Calculated properties

At the binary-encounter-Bethe (BEB) theory on G0W0 levels//ωB97X-D3(BJ) level, gaseous AsH(NEtMe)2 (name: bis(ethylmethylamino)arsine) (remark: not checked against measurements) shows a total electron ionization cross section at 50 eV of 26.4 Å², a total electron ionization cross section at 70 eV of 27.7 Å², a total electron ionization cross section at 100 eV of 26.7 Å², a total electron ionization cross section at 200 eV of 20.8 Å², a total electron ionization cross section at 500 eV of 12.1 Å² and a total electron ionization cross section at 1000 eV of 7.26 Å².

According to HSE06 on r2SCAN geometries, a Zn atom (with a share of the trapped electrons; neighbours O at 2.03, 2.06 and 2.06 Å; nearest metal Zn at 2.45 Å; 2.31 Å from the defect) at interstitial H (charge -1; as a hydroxyl; nearest metals Zn at 2.3 Å, Zn at 2.5 Å, Zn at 2.5 Å, Zn at 2.6 Å and Zn at 2.9 Å) in amorphous 1:1:4 indium-gallium-zinc oxide (remark: such values missed their lab check; a learned potential made the glass; metals trap two of the electrons, and in HSE06 such forms are almost never as stable as charge +1; includes a lasting rearrangement of the glass) has a nuclear quadrupole coupling constant C_Q of ⁶⁷Zn of -14.6 MHz and an electric-field-gradient (EFG) asymmetry η of 0.24.

At the r2SCAN meta-GGA level, an O atom (bonded to 2 In and 1 Ga; 3.27 Å from the defect) at an O vacancy with one H 2.2 Å away (charge -1; as H on metal; the missing O was bonded to 1 In and 3 Zn; the metals nearest to the vacant site are Zn at 1.5 Å, In at 1.9 Å, Zn at 2.4 Å, Zn at 2.5 Å and Zn at 3.7 Å) in amorphous 2:1:2 indium-gallium-zinc oxide (remark: not checked against measurements; a learned potential made the glass; metals trap two of the electrons, and in HSE06 such forms are almost never as stable as charge +1; without the cell's charged background, about 0.2 eV higher per unit of positive charge; with the core hole its sign may differ) shows an initial-state O 1s core-level shift (CLS) from the mean O binding energy in the defect-free film of -0.20 eV and an initial-state O 1s core-level shift (CLS) from the same atom's binding energy in the pristine structure of -0.04 eV.

At the PBEsol on HSE06 geometries level, Ge-site Y (YGe) in argutite (GeO2) (charge +1, spin 1, about C2v symmetry, nucleus: O with 2 Ge at 1.82 Å and 1 Y at 2.11 Å, 2.88 Å from the atom with the most spin, mean of 2 alike) (remark: not a gapped ground state in this method; the sign means little, as η is near 1) shows an oxygen-17 quadrupole coupling constant (QCC) of -5.72 MHz.

At the optB88-vdW//rev-vdW-DF2 level, cleavage of N2H4* to 2 NH2* on Ir(211) at 1.6 EtCp nm⁻² precoverage (1.82 nm² cell) (remark: not checked against measurements) shows an energy of reaction with all species adsorbed separately of -2.50 eV.

At the rev-vdW-DF2 level, an ordered monolayer of the thiol C8H18S (R-SH → RS* + ½ H2, R = octyl) on bare WC(0001), ending in W (remark: this kind of calculation missed its lab check) shows an energetically most favorable coverage on a per-molecule basis (out of 3.9, 4.55 and 5.47) of 3.90 molecules/nm².

According to r2SCAN ΔSCF on r2SCAN+rVV10 geometries, a surface O atom (bonded to 3 Zr, and to Si of the adsorbate; 0.1 Å below the adsorbate-free surface's top heavy atom) beside intact adsorbed SiH2I2 on clean monoclinic ZrO2(-111) surface (coverage 0.75 per nm²) (remark: its lab check passed, but had no case like this; partly dissociated, with a bond stretched by over 18%; at best metastable, as a reacted form is lower) has an O 1s core ionization energy (relative to the vacuum level of the surface with no adsorbate, calibrated using one experimental peak) of 536.53 eV, an O 1s relative binding energy (substrate line set to zero) of 1.38 eV, an O 1s CLS in the initial-state approximation, relative to the substrate peak of 0.90 eV and a final-state (screening) contribution to the O 1s binding energy shift from the substrate line of 0.48 eV.

At the r2SCAN on r2SCAN+rVV10 geometries level, a C atom (in C5H7O2; bonded to 3 H and C; one of 2 alike) of reacted acetylacetone (enol) (split into C5H7O2 (on Al) and H (on O)) on bare α-Al2O3(1-102) (coverage 0.82 per nm²) (remark: other products may be lower) shows a Bader atomic charge q(C) in the electronic ground state of 0.05 e, a Bader charge of C with the core hole (hole charge included) of -1.12 e, a screening electrons gained by the adsorbate with the core hole (Bader count, which overstates charge transfer) of 0.08 and a difference between the highest and lowest initial-state C 1s shifts of like atoms of 0.23 eV.

At the r2SCAN+rVV10//rev-vdW-DF2 level, CH3OH* → CH2OH* + H* on Ru(0001) at a DMPD precoverage of 1.3 nm⁻² (1.59 nm² cell, dmpd: 2,4-dimethylpentadienyl) (remark: not checked against measurements) shows an energy of reaction with all species adsorbed separately of -0.20 eV.

At the DFT (PBEsol) level, the band of the bend of OH bonded to two Hf (mixed with the bend of OH bonded to three Hf; the 4th highest in wavenumber of 4 such; one mode per cell) at the reacting site after the step O-H* + HfCl4 → O-HfCl3* + HCl on hydroxyl-covered monoclinic HfO2(001) with 7.6 bridged OH groups per nm² (1.1 nm² cell) (remark: not checked against measurements; the product may have lower forms; less sure, as it couples to atoms that were held; rough, from few k-points) shows an IR intensity per cell summed over both in-plane directions of 54 km/mol.

At the r2SCAN+rVV10 level, Pca2₁ ZrO2 with 6.25% Lu on cation sites, compensated by vacancies on 1.56% of O sites ((001) film at 0% biaxial strain, one quasi-random Zr30Lu2O63 cell, lowest unconstrained path found for polarization reversal in 32 formula units) (remark: not checked against measurements) shows a polarization switching barrier of 28.3 meV per formula unit.

At the r2SCAN meta-GGA level, Ni-site Li (LiNi) in cubic Ni3Si (Pm-3m) (rich limits set by the pure elements or spontaneous vacancies, ignoring other compounds) (remark: not checked against measurements) shows a Li impurity formation energy in the Ni-rich limit, referenced to bulk Li of 0.35 eV and a Li impurity formation energy in the Si-rich limit, referenced to bulk Li of -0.23 eV.

At the r2SCAN meta-GGA level, an O atom (bonded to 2 In and 2 Zn; 3.10 Å from the defect) at an O vacancy holding one H (charge +1; as H on metal; the missing O was bonded to 1 Ga and 3 Zn; nearest metals Zn at 1.8 Å, Zn at 2.0 Å, Zn at 2.3 Å, Ga at 2.9 Å and Zn at 3.4 Å) in amorphous 2:1:3 indium-gallium-zinc oxide (remark: such values missed their lab check; a learned potential made the glass) shows a ¹⁷O C_Q of 3.11 MHz and an electric-field-gradient (EFG) asymmetry η of 0.69.

At the HSE06 on r2SCAN geometries level, a Ga atom (bonded to 4 O at 1.79 to 1.89 Å) (the lower in coupling of 2 such) in amorphous ternary oxide containing gallium and zinc in a mole ratio of 2 to 1 (defect-free, quenched sample 3) (remark: such values missed their lab check; a learned potential made the glass; the sign means little, as η is near 1) shows a C_Q(⁷¹Ga) of -22.2 MHz.

According to HSE06 hybrid DFT, zinc substituting for hafnium near the interface of amorphous HfO2 on amorphous InGa3Zn2O8 (1.3 Å into the amorphous HfO2 from interface 2, at a site bonded to 6 O) (remark: one site in one model; a metastable level; a broken-symmetry spin state; this method missed its lab check) has a mass-weighted displacement ΔQ between charge states +1 and 0 of 5.3 amu^½ Å.

At the r2SCAN meta-GGA level, an O atom (bonded to 1 In, 1 Ga and 2 Zn; 3.75 Å from the defect) at interstitial H (charge -1; as H on metal; nearest metals Zn at 1.6 Å, Zn at 1.8 Å, In at 2.6 Å, Ga at 3.1 Å and Ga at 3.4 Å) in amorphous 2:3:1 indium-gallium-zinc oxide (remark: such values missed their lab check; a learned potential made the glass; usually not the lowest form at this charge; includes a lasting rearrangement of the glass) shows a ¹⁷O C_Q of -2.99 MHz and an electric-field-gradient (EFG) asymmetry η of 0.81.

At the HSE06 hybrid DFT level, Pb-site Al (AlPb) in orthorhombic PbZrO3 (Pbam) (on the 4h site with 8 O neighbours at a mean 2.73 Å, with the pure elements as reservoirs) (remark: not checked against measurements) shows a defect formation energy at the valence band maximum (q = -1) of 2.00 eV.

At the r2SCAN meta-GGA level, a Ga atom (bonded to 4 O; 3.60 Å from the defect) at an O vacancy with one H 2.4 Å away (charge -1; as H on metal; the missing O was bonded to 2 Ga and 1 Zn; the metals nearest to the vacant site are Zn at 1.4 Å, Ga at 1.4 Å, Ga at 2.0 Å, Zn at 3.4 Å and Zn at 3.7 Å) in a-InGaZnO4 (cooling rate 3 K/ps) (remark: such values missed their lab check; a learned potential made the glass; it may ionize in a larger cell; metals trap two of the electrons, and in HSE06 such forms are almost never as stable as charge +1) shows a C_Q(⁷¹Ga) of 30.2 MHz and an electric-field-gradient (EFG) asymmetry η of 0.30.

At the ωB97M-V//ωB97X-D3(BJ) level, the precursor complex for gas-phase conversion of MoOF4 and Si(OSiH3)3 into MoF4 and Si(O)(OSiH3)3 (doublet; second reactant: a molecular model of an E′ centre, which is a threefold Si with an unpaired electron; surface modeled: silica) (remark: not checked against measurements) shows a ΔH_298 with respect to the isolated reactants of -17.2 kJ mol⁻¹.

According to HSE06 + transition-state theory with a kT/h prefactor, an O vacancy near the interface of amorphous Al2O3 on ZnO(11-20) (1.7 Å into the amorphous Al2O3 from interface 1, total charge +2, reaction: H in the O vacancy + H on a nearby anion → the vacancy + H2) (remark: one path at one site in one model; not checked against measurements) has a base-10 logarithm of the zero-point-corrected forward rate in s⁻¹ at 125 °C of 9.1, a base-10 logarithm of the zero-point-corrected forward rate in s⁻¹ at 400 °C of 10.9, a log10(k_rev/s⁻¹) with zero-point energy correction at 125 °C of 8.3 and a log10(k_rev/s⁻¹) with zero-point energy correction at 400 °C of 10.4.

At the HSE06 (partly with r2SCAN force constants) + T-matrix and Boltzmann transport level, an As interstitial (As_i) in β-Ga2O3 (C2/m) (charge +5, no free-carrier scattering, averaged over directions) (remark: the same calculation in r2SCAN missed its lab check on dopants that give free carriers; the defect's scattering is probably a little low) shows a lattice contribution to the thermal conductivity at 300 K with 1 × 10¹⁷ defects per cm³ of 16.2 W/m-K, a kL (300 K, defect conc. 1e18 cm⁻³) of 16.1 W/m-K, a κL at 300 K with 1 × 10¹⁹ defects/cm³ of 14.9 W/m-K, a lattice contribution to the thermal conductivity at 300 K with 1 × 10²⁰ defects per cm³ of 10.1 W/m-K and a lattice thermal conductivity κL (300 K, 1e21 defects/cm³) of 4.98 W/m-K.

According to r2SCAN+rVV10//rev-vdW-DF2, the reaction Rh(C2H4)2(acac)(g) + 7/2 N2H4(g) → Rh(s) + 7 HCN(g) + 2 CO(g) + 11 H2(g) (acac: acetylacetonate) (remark: this method missed its lab check, putting depositions too far uphill) has an electronic energy of reaction of 12.92 eV, a Gibbs reaction energy at 200 °C, all gases at 1 bar each of -0.22 eV, a Gibbs reaction energy at 300 °C, all gases at 1 bar each of -2.35 eV and a Gibbs reaction energy at 400 °C, all gases at 1 bar each of -4.51 eV.

According to DD-PBE0 on HSE06 geometries, Re on Si's site in 4H-SiC (P63mc) (4H polytype, charge +2, spin 1/2, on the quasi-cubic site of Si, about C1 symmetry, nucleus: Si with 4 C at 1.86 to 1.92 Å, 3.15 Å from the atom with the most spin, mean of 2 alike) has a Voronoi spin population of the atom of 0.014 electrons.

According to PBEsol on r2SCAN geometries, Al-site Mn (MnAl) in cubic ScAl (Pm-3m) (rich limits set by the pure elements or spontaneous vacancies, ignoring other compounds) (remark: not checked against measurements) has a Mn impurity formation energy in the Sc-rich limit, referenced to bulk Mn of -0.11 eV and a Mn impurity formation energy in the Al-rich limit, referenced to bulk Mn of 0.83 eV.